1. CaIn5Rh2 (space group #71): r2SCAN imaginary part of the interband dielectric function at 0.5 eV 63, imaginary part of the interband dielectric function at 0.75 eV 50, imaginary part of the interband dielectric function at 1 eV 40, imaginary part of the interband dielectric function at 1.25 eV 27, imaginary part of the interband dielectric function at 1.5 eV 22, imaginary part of the interband dielectric function at 2 eV 18
2. Ag5Al6 (space group #12): r2SCAN imaginary part of the interband dielectric function at 3 eV 8.6, imaginary part of the interband dielectric function at 5 eV 3.1